{"formula": "wurtzite GaN", "sg": "P63mc, hexagonal", "case": "V_N-V_Ga pair, q = +2, S = 1, approx. Cs point group", "xc": "DD-PBE0 on HSE06 geometries", "sum of Ga atomic spin populations [electrons]": -0.02, "sum of N atomic spin populations [electrons]": 2.02}
{"formula": "ZnGaInO4", "sg": "P2/m, monoclinic", "case": "Zn_Ga-N_O pair, ordered rows of Ga and Zn, defect charge +3, electron spin 1/2, site: O (neighbours 1 Ga + 3 In, avg. 2.15 Å), symmetry ≈ C1", "xc": "DD-PBE0 on HSE06 geometries", "sum of Ga atomic spin populations [electrons]": 0.00, "sum of In atomic spin populations [electrons]": 0.02, "sum of N atomic spin populations [electrons]": 0.62, "sum of O atomic spin populations [electrons]": 0.34, "sum of Zn atomic spin populations [electrons]": 0.02}
{"formula": "β-Ga2O3", "sg": "C2/m, monoclinic", "case": "point defect Mn_Ga, S = 3/2 center of charge +1 and roughly Cs symmetry, on the Ga site coordinated by 6 O at 2.00 Å on average", "xc": "DD-PBE0 on HSE06 geometries", "sum of Ga atomic spin populations [electrons]": 0.03, "sum of Mn atomic spin populations [electrons]": 3.00, "sum of O atomic spin populations [electrons]": -0.03}